DFT results

We ran PBEsol on HSE06 geometries on the complex formed by niobium substituting for hafnium and aluminum substituting for hafnium in monoclinic hafnia (charge +1, spin 1/2, about C1 symmetry, nucleus: Hf with 7 O at 2.03 to 2.28 Å, 2.28 Å from the atom with the most spin) (remark: a lower, rearranged state exists; the isotropic part lacks core polarization) and found that its A_iso(¹⁷⁷Hf) is -12.6 MHz and its axial part (A∥ − A_iso)/2 of the ¹⁷⁷Hf hyperfine tensor is -0.49 MHz.